Computed values

the reaction CH3OH* → CH3O* + H* on Ru(0001) precovered with 2.9 PF3 per nm², 1.02 nm² cell; rev-vdW-DF2 (remark: not checked against measurements); Δ_rE for separately adsorbed species: -0.54 eV
BH₃* → BH₂* + H* on acac-precovered Ir(111) (1.9 acac/nm²), 1.61 nm² cell, acac: acetylacetonate; rev-vdW-DF2 (remark: not checked against measurements); Δ_rE for separately adsorbed species: 0.01 eV
Al(C₂H₅)₂(dmap)* → Al(C₂H₅)₂* + dmap* step on the Al-terminated (100) facet of NiAl, dmap: 1-dimethylamino-2-propoxide; r2SCAN+rVV10//rev-vdW-DF2 (remark: this method puts whole depositions too far uphill); Δ_rE for separately adsorbed species: -0.23 eV